AuNiBi2 [P-3m1], (10-10) surface, 15.0 Å film
functional: DFT-r2SCAN
work function: 4.2 eV

pyrochlore Sc2Si2O7 [Fd-3m]
functional: r2SCAN0
onset of strong absorption (10 per μm): 7.503 eV
reflectance at 589 nm: 9.226 %
refractive index at 589 nm: 1.873
extinction coefficient at 589 nm: 0.000
refractive index at 193 nm: 2.158
extinction coefficient at 193 nm: 0.000
experiment: Sc2Si2O7 (thortveitite, C2/m): refractive index = 1.793 (single crystal, at 589 nm, middle principal value)

PtS2 [Fd-3m], neutral V_S, 24-atom cell, S-rich
functional: DFT-PBEsol
formation energy: 2.0 eV

In3Al3NP5 [P3m1], Fe_Al (site 1 of 3), 1 in 9
functional: MS-B86bl
remark: doubtful: the cell isn't fully relaxed
substitution energy: 2.5 eV